Q: What does a mean-field microkinetic model on RPBE//rev-vdW-DF2 (worse than guessing on published processes) give for thermal ALD of CoAl from the cobalt diazadiene precursor Co(iPr-dad)2, followed by AlI3 and finally H2, on the Al/Co termination of CoAl(110) (doses: 10 Pa for 2 s then 100 Pa for 10 s then 100 Pa for 10 s, with 5 s purges, iPr-dad: 1,4-diisopropyl-1,4-diazabutadiene) (remark: this model missed its lab check; the model has no sink for the precursor's carbon, so any that stays limits growth; no growth of CoAl; that may be false, as this functional puts deposition too far uphill)?
A: The net number of Al atoms deposited per unit area per cycle at 400 °C is -0.028 atoms/nm² and the net number of Co atoms deposited per unit area per cycle at 400 °C is -0.028 atoms/nm².

Q: What does a mean-field microkinetic model on RPBE//rev-vdW-DF2 (worse than guessing on published processes) give for thermal ALD of RhAl on Al/Rh-terminated RhAl(110) from Rh(C2H4)2Cp, then Al(CH3)3 (doses: 10 Pa for 2 s then 100 Pa for 10 s, with 5 s purges) (remark: this model missed its lab check; the model has no sink for the precursor's carbon, so any that stays limits growth; no growth of RhAl, with solid C favoured; that may be false, as this functional puts deposition too far uphill; not yet steady)?
A: The net number of Al atoms deposited per unit area per cycle at 300 °C is 0.016 atoms/nm², the net number of Rh atoms deposited per unit area per cycle at 300 °C is 0.00 atoms/nm², the net number of Al atoms deposited per unit area per cycle at 400 °C is 0.013 atoms/nm² and the net number of Rh atoms deposited per unit area per cycle at 400 °C is 0.00 atoms/nm².